Computed values

Task: estimate the r2SCAN meta-GGA result for the (112̄2) face of hexagonal Hf₅NSi₃ (space group P6₃/mcm) (remark: on (11−22), O next to Hf, H to Hf and N).
Answer: barrier to splitting adsorbed H2O in r2SCAN 0.18 eV and transition-state energy for splitting H2O in r2SCAN -0.873 eV

Task: estimate the RPA, on RPBE's structures result for the (11-1) surface of Y2Ru2Si (space group C2/c).
Answer: adsorption energy of CO in the RPA -2.19 eV

Task: estimate the r2SCAN meta-GGA result for HoNbB4 (space group Pbam).
Answer: bulk modulus 213 GPa

Task: estimate the r2SCAN meta-GGA result for the (011) face of orthorhombic barium orthoplumbate (Ba₂PbO₄) (space group Pbam).
Answer: surface energy 0.58 J/m2